Calculated properties

[DFT (r2SCAN)] ScFeCoSi2 (I-4m2): width of the hyperbolic range of photon energy = 0.00 eV, chroma C* = 5, lightness L* = 70, redness a* = 5, yellowness b* = 1, least plasma energy over polarisations = 3.87 eV
[DFT (r2SCAN)] Au2 Cd1 In2 (P6₃/mmc): width of the hyperbolic range of photon energy = 0.00 eV, chroma C* = 1, lightness L* = 91, redness a* = -1, yellowness b* = -1, least plasma energy over polarisations = 7.03 eV
[DFT (r2SCAN)] Ag1 Ba1 Na1 (P6̄m2): width of the hyperbolic range of photon energy = 0.00 eV, chroma C* = 18, lightness L* = 84, redness a* = 2, yellowness b* = 18, least plasma energy over polarisations = 2.76 eV
[DFT (r2SCAN)] Pt1 Sc1 (Cmcm): width of the hyperbolic range of photon energy = 0.00 eV, chroma C* = 2, lightness L* = 77, redness a* = 2, yellowness b* = 0.00, least plasma energy over polarisations = 3.58 eV
[DFT (r2SCAN)] P1 Pd3 Pt5 (Cmcm): width of the hyperbolic range of photon energy = 0.00 eV, chroma C* = 4, lightness L* = 85, redness a* = 1, yellowness b* = 4, least plasma energy over polarisations = 3.10 eV
[DFT (r2SCAN)] Nb3 Rh1 Se6 (P6₃22): width of the hyperbolic range of photon energy = 0.00 eV, chroma C* = 1, lightness L* = 69, redness a* = 0.00, yellowness b* = 0.00, least plasma energy over polarisations = 1.26 eV
[r2SCAN+rVV10] In2 Sr1 (P6₃/mmc): width of the hyperbolic range of photon energy = 0.00 eV, chroma C* = 5, lightness L* = 86, redness a* = 0.00, yellowness b* = 5, least plasma energy over polarisations = 1.20 eV
[DFT (r2SCAN)] In3 Zr1 (I4/mmm): width of the hyperbolic range of photon energy = 0.00 eV, lightness L* = 82, least plasma energy over polarisations = 2.95 eV
[DFT (r2SCAN)] La1 Si3 Sr1 (Cmcm): width of the hyperbolic range of photon energy = 0.00 eV, chroma C* = 7, lightness L* = 66, redness a* = 6, yellowness b* = -4, least plasma energy over polarisations = 2.04 eV
[r2SCAN+rVV10] Nb5Se4 (I4/m): width of the hyperbolic range of photon energy = 0.00 eV, chroma C* = 2, lightness L* = 76, redness a* = 1, yellowness b* = 1, least plasma energy over polarisations = 2.86 eV
[DFT (r2SCAN)] B1 Li2 Pt2 (P4/mbm): width of the hyperbolic range of photon energy = 0.48 eV, chroma C* = 13, lightness L* = 59, redness a* = 2, yellowness b* = -13, least plasma energy over polarisations = 4.40 eV
[r2SCAN+D4] ThZrSb2Te2 (Imm2): width of the hyperbolic range of photon energy = 0.00 eV, chroma C* = 1, lightness L* = 71, redness a* = 0.00, yellowness b* = -1, share of sunlight that a flat surface absorbs = 55 %
[DFT (r2SCAN)] Ni1 Sn3 Sr1 (I4mm): width of the hyperbolic range of photon energy = 0.00 eV, chroma C* = 4, lightness L* = 82, redness a* = -2, yellowness b* = 4, least plasma energy over polarisations = 3.79 eV
[r2SCAN+rVV10] alpha-NbPd₃: width of the hyperbolic range of photon energy = 0.00 eV, chroma C* = 9, lightness L* = 79, redness a* = 3, yellowness b* = -8, least plasma energy over polarisations = 3.65 eV
[r2SCAN+rVV10] TiP-type ZrAs: width of the hyperbolic range of photon energy = 0.00 eV, chroma C* = 10, lightness L* = 74, redness a* = 4, yellowness b* = 9, least plasma energy over polarisations = 2.35 eV
[DFT (r2SCAN)] Ga2 Li2 Pt1 (R3̄m): width of the hyperbolic range of photon energy = 0.00 eV, chroma C* = 14, lightness L* = 82, redness a* = -2, yellowness b* = 14, least plasma energy over polarisations = 5.61 eV
[DFT (r2SCAN)] Y3AsS2 (R-3m): width of the hyperbolic range of photon energy = 0.00 eV, chroma C* = 17, lightness L* = 51, redness a* = 16, yellowness b* = -7, least plasma energy over polarisations = 3.64 eV
[DFT (r2SCAN)] antiperovskite Nd₃InC: width of the hyperbolic range of photon energy = 0.00 eV, chroma C* = 4, lightness L* = 76, redness a* = 0.00, yellowness b* = -4, least plasma energy over polarisations = 1.59 eV
[DFT (r2SCAN)] Ge1 Sb1 (Fm3̄m): width of the hyperbolic range of photon energy = 0.00 eV, chroma C* = 1, lightness L* = 96, redness a* = 0.00, yellowness b* = 1, least plasma energy over polarisations = 10.91 eV
[DFT (r2SCAN)] Sb2 Th1 (P4/nmm): width of the hyperbolic range of photon energy = 0.00 eV, chroma C* = 5, lightness L* = 73, redness a* = -1, yellowness b* = -5, least plasma energy over polarisations = 2.72 eV
[r2SCAN+rVV10] KTh2Se6 (Immm): width of the hyperbolic range of photon energy = 1.63 eV, chroma C* = 10, lightness L* = 61, redness a* = 4, yellowness b* = 9, least plasma energy over polarisations = 0.16 eV
[DFT (r2SCAN)] In7 Pd3 (Im3̄m): width of the hyperbolic range of photon energy = 0.00 eV, chroma C* = 2, lightness L* = 86, redness a* = 0.00, yellowness b* = -2, least plasma energy over polarisations = 4.91 eV
[DFT (r2SCAN)] Li3Ge (R-3m): width of the hyperbolic range of photon energy = 0.33 eV, chroma C* = 10, lightness L* = 67, redness a* = 8, yellowness b* = 6, least plasma energy over polarisations = 1.49 eV
[DFT (r2SCAN)] Al2 Cu1 Ni1 (P4/mmm): width of the hyperbolic range of photon energy = 0.00 eV, chroma C* = 1, lightness L* = 80, redness a* = -1, yellowness b* = 0.00, least plasma energy over polarisations = 6.87 eV
[DFT (r2SCAN)] Ba2 Ga3 Mg1 (Cm): width of the hyperbolic range of photon energy = 0.00 eV, chroma C* = 3, lightness L* = 79, redness a* = 0.00, yellowness b* = -3, least plasma energy over polarisations = 2.69 eV
[DFT (r2SCAN)] Ba6 Ge1 (P3̄1m): width of the hyperbolic range of photon energy = 0.00 eV, chroma C* = 4, lightness L* = 74, redness a* = -1, yellowness b* = 4, least plasma energy over polarisations = 1.12 eV
[r2SCAN+rVV10] Ni1 Sc1 Si1 (Pnma): width of the hyperbolic range of photon energy = 0.00 eV, chroma C* = 5, lightness L* = 74, redness a* = 3, yellowness b* = 5, least plasma energy over polarisations = 2.44 eV
[DFT (r2SCAN)] Cu3 Sr3 Zn1 (R3m): width of the hyperbolic range of photon energy = 0.00 eV, chroma C* = 10, lightness L* = 83, redness a* = 2, yellowness b* = 9, least plasma energy over polarisations = 3.65 eV
[DFT (r2SCAN)] Al5 C2 Ta3 (P3̄m1): width of the hyperbolic range of photon energy = 0.00 eV, chroma C* = 2, lightness L* = 88, redness a* = -1, yellowness b* = -2, least plasma energy over polarisations = 3.06 eV
[DFT (r2SCAN)] Ba1 Sb2 Zn1 (I4/mmm): width of the hyperbolic range of photon energy = 1.17 eV, chroma C* = 17, lightness L* = 63, redness a* = 2, yellowness b* = -17, least plasma energy over polarisations = 0.66 eV
[r2SCAN+rVV10] B2 F2 Nb1 Ti1 (P3m1): width of the hyperbolic range of photon energy = 0.48 eV, chroma C* = 12, lightness L* = 75, redness a* = -5, yellowness b* = 11, least plasma energy over polarisations = 0.24 eV
[r2SCAN+rVV10] Bi2 Pb1 Po2 (P3̄m1): width of the hyperbolic range of photon energy = 0.00 eV, chroma C* = 1, lightness L* = 92, redness a* = -1, yellowness b* = 0.00, share of sunlight that a flat surface absorbs = 27 %